At the HSE06 level, a (100)-oriented surface of Ta<sub>8</sub>Sn [I4/mmm, tetragonal] (9.8 Å thick film) shows a density of states within about 0.2 eV of the Fermi level of 0.703 states/eV per atom.
At the r2SCAN level, Zn substituting for Au (site 4 of 5) in Sr4Au5Ge3 [Cm] (1 in 15) shows a lattice constant a of 11.13 Å, a lattice constant b of 4.647 Å, a lattice constant c of 11.06 Å, a mean distance from the doped site to its 3 nearest neighbours of 2.652 Å and a change in volume per atom of -0.418 %.